rev-vdW-DF2 predicts that Ta(CH3O)(NH2) adsorbed on N-terminated ε-TaN(10-11) (remark: this method missed its lab check) has an E_form (ref. Ta(s), CH₄(g), H₂O(g), NH₃(g), H₂(g)) of -1.89 eV. r²SCAN+rVV10//rev-vdW-DF2 predicts that cyclo[C(CH2CH3)CH2CH2CH2CH2] adsorbed on Al-terminated NiAl(100) (remark: the same calculation in rev-vdW-DF2 missed its lab check) has an E_f (vs. CH₄(g), H₂(g)) of 4.88 eV. rev-vdW-DF2 predicts that the surface reaction C5H5* → cyclo[CCHCHCHCH]* + H* over Pt(111) (remark: not checked against measurements) has a Δ_rE for separately adsorbed species of 0.78 eV. CCSD(T)//ωB97X-D3(BJ) predicts that the homogeneous gas reaction in which SiHCl₂CH₃ and Al(CH₃)₃ swap ligands to yield SiCl₂(CH₃)₂ and AlH(CH₃)₂ (remark: not checked against measurements) has an enthalpy barrier at 298 K with respect to the free reactants on the singlet potential energy surface of 85.2 kJ/mol. ωB97M-V/C-PCM//B3LYP-D4 with no outer waters and a literature proton hydration energy gives the conversion of [Sr(SO₄)(H₂O)₇] to [Sr(SO₄)(OH)(H₂O)₅]⁻ in water by H⁺ dissociation coupled with H₂O elimination (ligand, in any protonation state: sulfate) (remark: the same calculation in ωB97M-V/SMD missed its lab check) a pKa value at 25 °C of 17.8. HISS gives substitutional carbon (C_O) with additional hydrogen near the a-HfO₂/a-InGaZnO₄ heterointerface (6.1 Å into the a-InGaZnO₄ from interface 1) (remark: one site in one model; one charge is only metastable; the passivant doesn't stay bonded at the defect; includes a wider rearrangement of the stack; an unsure charge correction; its depth differs with its charge; the same calculation in HSE06 missed its lab check) an E(+5/+4) − E_V, with E_V of amorphous InGaZnO₄ of 5.39 eV. RPBE ΔSCF on r²SCAN+rVV10 geometries gives a surface Cu atom (bonded to 9 Cu, and to In of the adsorbate; level with the adsorbate-free surface's top heavy atom; one of 3 alike) beside intact adsorbed InCp on adsorbate-free Cu(111) (areal coverage of 1.14 per square nanometer) (remark: its lab check passed, but had no case like this) an E_B(Cu 2p3/2) (E_F = 0, calibrated to one experimental line) of 932.86 eV and a Cu 2p3/2 chemical shift referenced to the substrate's own Cu 2p3/2 line of 0.05 eV. HISS gives interstitial In near the interface of amorphous Al2O3 on amorphous InGaZn4O7 (1.6 Å into the amorphous InGaZn4O7 from interface 2, bonded to 5 O at charge +3, bonded to 4 O + 1 Zn at charge +1) (remark: one site in one model; shallow levels aren't counted; includes a wider rearrangement of the stack; the defect moves or rebonds away from this site; its depth differs with its charge) a stable charge state at the a-InGaZn₄O₇ VBM of 3 e and a defect charge state with the Fermi level at the conduction band edge of amorphous InGaZn₄O₇ of 1 e. DFT-r2SCAN gives the S_O–Hᵢ center in β-gallia (O site in a shell of 3 Ga, mean radius 1.91 Å, charge states +3 and +2 with net moments of 0 μB and 1 μB respectively) (remark: one charge is never the lowest (negative U); the pair isn't bound at some charges; one vibration describes it poorly; the host also self-traps holes; from an extrapolated curve; such barriers missed their lab check, and real ones can be far lower) a Marcus hole-capture barrier, q = +2 of 0.27 eV. r²SCAN+rVV10 predicts that the band of the skeletal bend at CH bonded to two C and Ru (mixed with the bend of CH bonded to two C and Ir; skeletal bend at Ru bonded to five C and three Ir; the higher in wavenumber of 2 such; 2 modes per cell) at the reacting site after the step RuCp2 → Ru(C5H5)* + C5H5* on adsorbate-free Ir(111) (cell area 1.0 nm²) (remark: such values missed their lab check in r2SCAN+rVV10; the product may have lower forms) has an intensity-weighted average harmonic wavenumber of 829 1/cm. PBEsol on HSE06 geometries gives the Si_Ge–V_O center in rutile germanium oxide (charge +1, spin 1/2, about C2v symmetry, nucleus: Ge with 6 O at 1.87 to 1.91 Å, 3.42 Å from the atom with the most spin, mean of 4 alike) (remark: this charge is never the stable one; the isotropic part lacks core polarization) an isotropic component of the germanium-73 hyperfine tensor of -15.8 MHz and a ⁷³Ge anisotropic hf coupling A_aniso (A∥ = A_iso + 2A_aniso) of -0.28 MHz. RPBE//rev-vdW-DF2 predicts that the loss of one Cl atom from adsorbed SiH₂Cl to the Si/Ti-terminated Ti₅Si₃(0001) surface, leaving SiH₂* and Cl* (remark: not checked against measurements; the program warned about an electronic state) has a Δ_rE for separately adsorbed species of -0.85 eV.